Computed values

With hybrid DFT (HSE06), we obtain for C_O point defect close to the interface of amorphous SiO$_{2}$ on amorphous InGaZnO$_{4}$ (6.4 Å deep in a-InGaZnO$_{4}$, measured from interface 2) (remark: one site in one model; one charge is only metastable; includes a wider rearrangement of the stack; an unsure charge correction; its depth differs with its charge; this method missed its lab check) a Fermi level above the amorphous InGaZnO$_{4}$ VBM at which charge states +6 and +5 have equal formation energy of 4.28 eV.